Q: What does DFT (PBE) give for Hg2 Pt2 Sr1 [I4/mmm]?
A: The density is 12.25 g/cm³, the energy above competing phases is 88 meV/atom, the cohesive energy is 3.04 eV/atom and the states at Fermi level is 0.37 per eV per atom.

Task: estimate the r2SCAN meta-GGA result for C1 Mg2 Re2 Si2 [I4/mmm].
Answer: density 7.43 g/cm³, cohesive energy 5.03 eV/atom and states at Fermi level 0.45 per eV per atom

Q: What does r2SCAN meta-GGA give for Na2 O4 Ra1 Si1 [P2<sub>1</sub>]?
A: The density is 4.96 g/cm³, the energy above competing phases is 45 meV/atom and the cohesive energy is 5.08 eV/atom.

Task: estimate the r2SCAN meta-GGA result for austenitic Ni<sub>2</sub>MnGa.
Answer: density 8.37 g/cm³, cohesive energy 4.22 eV/atom and states at Fermi level 0.813 per eV per atom
As measured, it has a density of 8.14 g/cm³ (L2_1, powder, 295 K, X-ray density from cell with a = 5.825 A, X-ray diffraction).

Q: What does r2SCAN meta-GGA give for cubic caesium lithium molybdate?
A: The density is 3.19 g/cm³, the energy above competing phases is 75 meV/atom and the cohesive energy is 5.00 eV/atom.

Q: What does r2SCAN meta-GGA give for H6 Ir1 La1 [R-3m]?
A: The density is 7.46 g/cm³, the energy above competing phases is -88 meV/atom and the cohesive energy is 3.74 eV/atom.

Task: estimate the r²SCAN+D4 result for 2H-molybdenum(IV) selenide [P6<sub>3</sub>/mmc].
Answer: density 6.68 g/cm³ and energy above competing phases -238 meV/atom
Experiment gives it a density of 6.9 g/cm³.

Task: estimate the r²SCAN+rVV10 result for Cr1 Rb1 Te2 [P-3m1].
Answer: density 5.32 g/cm³, energy above competing phases -24 meV/atom and cohesive energy 3.19 eV/atom

Q: What does r²SCAN+rVV10 give for AgInS2 [P3m1]?
A: The density is 5.58 g/cm³, the energy above competing phases is 7 meV/atom and the cohesive energy is 3.54 eV/atom.
Measurements on AgInS2 (chalcopyrite, I-42d) find a density of 5 g/cm³ (X-ray).

Task: estimate the r2SCAN meta-GGA result for Fe4 Hf1 Sc1 [R-3m].
Answer: density 8.53 g/cm³, energy above competing phases -4 meV/atom, cohesive energy 5.07 eV/atom and states at Fermi level 0.32 per eV per atom

Task: estimate the r²SCAN+U result for F6 Ni1 Pd1 [R-3].
Answer: density 4.94 g/cm³ and energy above competing phases -74 meV/atom

Task: estimate the r2SCAN meta-GGA result for CaTiF6 [R-3].
Answer: density 2.47 g/cm³ and cohesive energy 5.42 eV/atom

Task: estimate the DFT (PBE) result for Mo1 P2 Ti1 [Imm2].
Answer: density 5.77 g/cm³, energy above competing phases 12 meV/atom, cohesive energy 5.57 eV/atom and states at Fermi level 0.13 per eV per atom

Q: What does r²SCAN+rVV10 give for Ca3 Li4 N6 V2 [C2/m]?
A: The density is 3.17 g/cm³, the energy above competing phases is 8 meV/atom and the cohesive energy is 4.62 eV/atom.

Q: What does HSE06 hybrid DFT give for Ag1 P1 Sr1 [P-6m2]?
A: The density is 5.28 g/cm³ and the energy above competing phases is 49 meV/atom.

Task: estimate the r2SCAN meta-GGA result for monoclinic sodium aluminum hexafluoride.
Answer: density 3.10 g/cm³, energy above competing phases 34 meV/atom and cohesive energy 4.58 eV/atom
As measured, it has a density of 2.97 g/cm³ (cryolite, 298 K).